Calculated properties

Within PET-MAD-S 1.6 (machine-learned potential), BaCuGaGe2 in I-4m2 is found to have an atomic volume of 21.0 Å³ per atom.